DFT results

According to ωB97M-V/C-PCM//B3LYP-D4, the aqueous cleavage of the Y-O bond of Y(OH)2(H2O)-OSi(OH)3 (a cluster model of a silicate of Y) by HCl (3 further explicit waters, etchant at 1 mol/L, its parts already together, a path on which the metal first binds the new group) (remark: this method missed its lab check; includes the metal's uptake of water; the metal may hold too few waters; forms with a further bridge, which can be much lower, were left out) has a Gibbs energy of the reactant complex relative to the separated reactants (25 °C) of -150.3 kJ/mol, a Gibbs energy of the first transition state relative to the separated reactants (Y-Cl forms, 25 °C) of -143.2 kJ/mol, a Gibbs energy of the intermediate relative to the separated reactants (with the bond whole and a new group other than water on the metal, 25 °C) of -154.5 kJ/mol, a Gibbs energy of the second transition state relative to the separated reactants (Y-O breaks, 25 °C) of -117.8 kJ/mol and a Gibbs energy of the product complex relative to the separated reactants (25 °C) of -112.5 kJ/mol. According to HSE06, S on O's site next to a vacancy of O in α-quartz SiO2 [P3221] (net spin 1 μB at charge -1 and 0 μB at charge -2, in a metastable form at charge -2) (remark: the same atoms are lower as another defect; one charge would lose its carrier to a band; such barriers missed their lab check, and real ones can be far lower) has a classical capture barrier from the configuration-coordinate curves (electron capture at charge -1) of 0.61 eV and a Marcus capture barrier (electron capture at charge -1) of 0.47 eV. At the optB86b-vdW on r2SCAN geometries level, Si interstitial migration in tantalum metal [P4_2/mnm] (remark: the same calculation in r2SCAN missed its lab check) shows an energy of the highest saddle above the substitutional guest of 3.60 eV. According to r2SCAN ΔSCF, an O atom (bonded to 2 Ti at 1.76 to 2.13 Å and 1 Hf at 2.09 Å; 3.1 Å from the defect's centre; 2.0 Å into the monoclinic HfO2(010) from the electrode's outer plane) at Si on Hf's site (3.4 Å into the monoclinic HfO2(010) from the electrode's outer plane) in a stack of monoclinic HfO2(010) between TiN(001) electrodes with 7.5 more O per nm² (remark: atoms' shifts narrowly missed their lab check; one small model of the interface; the oxide's binding energies are probably too high) has a core-level O 1s binding energy (from the Fermi level, calibrated to one measured line) of 529.83 eV. According to ωB97M-V//ωB97X-D3(BJ), the gas-phase dissociation Ti(C5Me5)(OMe)⁺ → Ti(OMe) + C5Me5⁺ (remark: not checked against measurements; a ground state's spin is unsure) has a dissociation energy at 0 K of 5.68 eV. At the r²SCAN level, an In atom (neighbours O at 2.08, 2.13, 2.21, 2.21 and 2.27 Å; nearest metal Zn at 3.30 Å; 5.21 Å from the defect) at an O vacancy holding two H (charge +1; as H2; the missing O was bonded to 2 In, 1 Ga and 1 Zn; nearest metals Ga at 2.0 Å, Zn at 2.6 Å, In at 2.8 Å, In at 3.1 Å and In at 3.6 Å) in a-In–Ga–Zn–O with cation ratio In:Ga:Zn = 3:2:1 (remark: a learned potential made the glass; it may ionize in a larger cell; this form is never the stable one in HSE06) shows a net s spin on the atom (in its PAW sphere) of 0.015 electrons, a net p spin on the atom (in its PAW sphere) of 0.006 electrons and a net d spin on the atom (in its PAW sphere) of 0.001 electrons. According to HSE06 on r2SCAN geometries, Sb-doped Si3Ge (P-4m2, 1.5×10²¹ cm⁻³, 4.17% of Si sites substituted) (ordered alloy, periodic array of neutral dopants, site beside 2 Si and 2 Ge, at the undoped r2SCAN lattice, site symmetry mm2, no spin-orbit coupling) (remark: not checked against measurements; another form is close in energy, and other methods may prefer it) has an energy of the conduction valley at 0.33 of the way from Γ to Z relative to the band edge (undoped host) of 0.180 eV and a change on doping in the energy of the conduction valley at 0.33 of the way from Γ to Z relative to the band edge of -0.005 eV. At the r2SCAN+rVV10 level, the reaction OH* + EtSH → SEt* + H2O (surface group's replacement) on α-Al2O3(0001), hydroxylated, 15.3 bridging OH groups/nm² (1.37 nm² cell) (remark: the product isn't quite the equation's) shows a length of the new Al-S bond in the product of 2.20 Å. At the LDA level, orthorhombic Pca2₁ ZrO2 ((101) film at +3% biaxial strain) (remark: not checked against measurements) shows a calculated band gap of 3.73 eV. According to r²SCAN, an O vacancy with added Cl near the interface of amorphous Al2O3 on amorphous InGaZnO4 (2.4 Å into the amorphous InGaZnO4 from interface 1) (remark: one site in one model; not checked against measurements) has a binding energy (positive if bound) relative to a free Cl atom (charge +1 before and after) of 4.08 eV. At the RPBE//r2SCAN+rVV10 level, the etch step *Ir + *Cl → IrCl(g) (the Ir is an adatom, and takes Cl from the terrace) on (111) surface of iridium carrying 1.0 Cl per nm² on the terrace (1.02 nm² cell) (remark: not checked against measurements; its electronic state is in doubt) shows a reaction energy (to the adsorbed products, before desorption) of -0.51 eV and a reaction energy (to the adsorbed product in its lowest form found) of -1.43 eV. According to PBE0-D3(BJ), gaseous Sr(iPr-amd)2 (iPr-amd: N,N'-diisopropylacetamidinato) has a Sr-N distance (centre to ligand) of 2.482 Å, an intrinsic atomic orbital charge on the central Sr of 1.78 e and a Bader charge on the central Sr of 1.63 e. At the HSE06 on r2SCAN geometries level, an O atom (bonded to 2 In, 1 Ga and 1 Zn; 3.89 Å from the defect) at an O vacancy (charge 0; the missing O was bonded to 1 In and 3 Zn; nearest metals In at 1.6 Å, Zn at 1.8 Å, Zn at 2.2 Å, Zn at 2.6 Å and In at 3.2 Å) in amorphous form of InGaZnO4 (remark: such values missed their lab check; a learned potential made the glass) shows a quadrupole coupling C_Q of ¹⁷O of 1.77 MHz. At the B2GP-PLYP-D3(BJ)//ωB97X-D3(BJ) level, the gas-phase dissociative ionization e⁻ + ICl3 → ICl2 + Cl⁺ + 2 e⁻ (remark: not checked against measurements) shows a thermochemical threshold energy at 0 K of 14.41 eV. At the r2SCAN+rVV10 level, polar orthorhombic (Pca21) HfO2 with Sc on 3.12% of the cation sites and Nb on 3.12% of the cation sites (stress-free, one quasi-random Hf30ScNbO64 cell, uniform polarization reversal with the polar and spacer layers swapping roles) (remark: not checked against measurements) shows an energy of the reversed state relative to the start, with the dopants left in place of -0.1 meV per formula unit and a spontaneous polarization (half the charge switched along c) of 54.0 μC/cm². According to scalar-relativistic r2SCAN, the isolated neutral V–Pt diatomic system (lowest electronic state found, spin-unrestricted) has an expectation value of S² (0.7 Å apart) of 3.77, an expectation value of S² (0.8 Å apart) of 3.78, an expectation value of S² (0.9 Å apart) of 3.78, an expectation value of S² (1 Å apart) of 3.78, an expectation value of S² (1.1 Å apart) of 3.78 and an expectation value of S² (1.2 Å apart) of 3.77. At the r²SCAN level, Si interstitial migration in vanadium aluminium carbide [P6_3/mmc] shows a magnetic moment of Si (at the transition state) of 0.0 μB, a relaxation volume (at the transition state) of 13.4 Å³, a shortest Si-Al distance (at the transition state) of 2.26 Å and a shortest Si-V distance (at the transition state) of 2.46 Å. According to PBE0-D3(BJ) on r2SCAN+rVV10 geometries, the reaction Si-O + H2 → Si-H + H-O of one molecule with one Si-O bond in carbon-bridged OSG (SiCOH) with bridging CH2:O = 1:3 (model Si32C16O48H32) (at one 1.63 Å bond picked as typical, with the attacked Si bonded to 4 O, and the leaving O to 2 Si at an angle of 144° to the bond) (remark: the same calculation in r2SCAN+rVV10 missed its lab check on reaction energies; the glass is a bond-switching model) has a reaction energy (from the free gas and the empty glass, negative if favourable) of 1.41 eV. At the rev-vdW-DF2 level, the transition state for diffusion of O into the Rh(100) surface (the most weakly bound atom of an adsorbed layer of 10.4 O atoms/nm² (6 per cell), with the others left on the surface, between its most stable site up to 2.15 Å deep and that 2.15 to 4.3 Å deep) (remark: the layer reconstructs the surface, and other reconstructions may be lower) shows a largest displacement of a host atom (in the cell, from all its O atoms together) of 1.90 Å and a strain energy of the host lattice (in the cell, from all its O atoms together) of 4.72 eV. At the r²SCAN level, an O atom (bonded to 3 Ga; 3.42 Å from the defect) (the higher in coupling of 2 such) at an O vacancy holding one H (charge +1; as H on metal; the missing O was bonded to 2 Ga and 1 Zn; nearest metals Ga at 1.9 Å, Ga at 2.0 Å, Ga at 3.2 Å, Ga at 3.3 Å and Zn at 3.5 Å) in amorphous Ga-Zn-O with Ga:Zn = 5:1 (remark: such values missed their lab check; a learned potential made the glass) shows a quadrupole coupling C_Q of ¹⁷O of 6.35 MHz and a field-gradient asymmetry η of 0.28. According to rev-vdW-DF2, CH3CH2CH2* on Si-terminated NiSi2(111) has a net Bader charge on the adsorbate of -0.60 e, a work function change on adsorption (one adsorbate per 1.15 nm²) of -0.23 eV and a highest harmonic wavenumber of the adsorbate of 3007 cm-1. According to LAK on r2SCAN geometries, an O atom (of a hydroxyl; neighbours Ga at 1.87 Å (which has 4 O), In at 2.17 Å (6 O); H at 1.016 Å; 1.02 Å from the defect) at interstitial H (charge +1; as a hydroxyl; nearest metals Ga at 2.3 Å, In at 2.5 Å, Ga at 2.7 Å, Ga at 2.8 Å and In at 3.1 Å) in amorphous In-Ga oxide (In:Ga = 1:2) (remark: such values missed their lab check; a learned potential made the glass) has a quadrupole coupling C_Q of ¹⁷O of 4.17 MHz and a field-gradient asymmetry η of 0.86. At the transition-state theory on rev-vdW-DF2//r2SCAN+rVV10 level, the reaction Ru(chd)(CO)3 → Ru(chd)(CO)2* + CO (Ru(chd)(CO)3 = tricarbonyl(1,3-cyclohexadiene)ruthenium) on amorphous HfO2 with 6.7 OH/nm² (1.19 nm² cell, gas at 10 Pa) (remark: this method missed its lab check on sticking probabilities; one patch of a glass that a learned potential made) shows a Arrhenius activation energy of the reaction from the adsorbed state (250 °C) of 1.42 eV, a log10 of the rate constant of the reaction from the adsorbed state in s⁻¹ (250 °C) of -0.8, a log10 of the reverse rate constant in s⁻¹ (250 °C) of 10.7 and a log10 of the reaction probability per collision (250 °C) of -11.7. According to DLPNO-CCSD(T)/CBS//B3LYP-D4 plus ωB97M-V/SMD solvation, the aqueous oxidation of the Si-Sn bond of SiH3-SnH3 (a cluster model of SiGeSn) by H2O2 (3 further explicit waters, etchant at 1 mol/L, multistep oxidation) (remark: this method missed its lab check) has a Gibbs energy of the reactant complex relative to the separated reactants (25 °C) of 32.8 kJ/mol, a Gibbs energy of the first transition state relative to the separated reactants (Si-O forms, Si-Sn breaks and H transfer, 25 °C) of 111.4 kJ/mol, a Gibbs energy of the intermediate relative to the separated reactants (with the bond broken and a new group on the center, 25 °C) of 91.3 kJ/mol, a Gibbs energy of the second transition state relative to the separated reactants (Sn-O forms, O-O breaks and 2 H transfers, 25 °C) of 121.4 kJ/mol and a Gibbs energy of the product complex relative to the separated reactants (25 °C) of -415.4 kJ/mol. According to BEEF-vdW on rev-vdW-DF2 geometries, an ordered monolayer of the alkyne C12H5F17 (Si-H* + R-C≡CH → Si-CH=CHR*, R = 1H,1H,2H,2H-perfluorodecyl) on Si(111):H (1 H per topmost Si) (3.13 molecules per nm², 2 per cell) (remark: not checked against measurements) has a reaction energy per molecule (from the uncoated surface and the gas, negative if favourable) of -2.82 eV. At the LAK on r2SCAN geometries level, an O atom (bonded to 3 In and 1 Zn at 2.02 to 2.20 Å) in amorphous In-Zn-O with In:Zn = 1:1 (defect-free, quenched sample 4) (remark: such values missed their lab check; a learned potential made the glass) shows a quadrupole coupling C_Q of ¹⁷O of -1.22 MHz. At the PBEsol level, a stack of monoclinic ZrO2(010) between TiN(001) electrodes with 5.5 more O per nm² (remark: one small model of the interface) shows a number of Bader electrons gained by the electrode per interface area of -5.87 per nm². According to LAK, Ag3Sb [Pmmn] (r2SCAN structure, axes a < c < b) has a ballistic conductance per area (across the (111) plane) of 0.177 ×10¹⁵ S/m². According to r2SCAN+rVV10, Zr(NMe2)4 adsorbed on Mo(110), with half a layer of O in threefold hollows (2×1) (coverage 0.89 per nm², intact) (remark: not checked against measurements; partly dissociated, with a bond stretched by over 18%) has an adsorption energy (negative if bound) of -3.42 eV. According to r²SCAN, S on Al's site in θ-CuAl2 [I4/mcm] (remark: not checked against measurements) has a relaxation volume of 1.5 Å³, a slope of the formation energy with tensile biaxial strain in the (001) plane of 59 meV/% and a slope of the formation energy with tensile strain under uniaxial stress along [100] of 19 meV/%. At the transition-state theory on ωB97M-V//r2SCAN+rVV10 level, the reaction AsH3(g) → AsH2* + H* (dissociative adsorption; AsH2 goes to the Ga atom and H to the As atom) at a threefold atom at the trench's edge and the dimer atom that it bears (bare Ga and bare As) on clean GaAs(001)-β2(2×4) (2.55 nm² cell) (remark: r2SCAN+rVV10 missed its lab check on barriers) shows a log10 of the rate of crossing the barrier in s⁻¹ (from the gas at 1 Torr, per free site, 400 °C) of -2.7, a log10 of the rate of crossing the barrier in s⁻¹ (from the gas at 1 Torr, per free site, 550 °C) of -1.7, a log10 of the rate of crossing the barrier in s⁻¹ (from the gas at 1 Torr, per free site, 700 °C) of -1.0, a log10 of the rate constant of crossing the barrier in s⁻¹ (from the adsorbed state, 400 °C) of 2.6, a log10 of the rate constant of crossing the barrier in s⁻¹ (from the adsorbed state, 550 °C) of 4.4 and a log10 of the rate constant of crossing the barrier in s⁻¹ (from the adsorbed state, 700 °C) of 5.6. At the ωB97M-V//ωB97X-D3(BJ) level, gaseous WCl3Br2⁺ (cation of: dibromotrichlorotungsten) shows a ground-state spin multiplicity of 1.